Computed values

Ga₂HfO₈Sr₃ (space group P3̄m1) was studied in DFT (r2SCAN), where its energy above the convex hull equals 79 meV atom⁻¹, its cohesion energy equals 5.76 eV per atom, its volumetric mass density equals 5.87 g cm⁻³ and its DFT+SOC formation energy equals -2.894 eV per atom.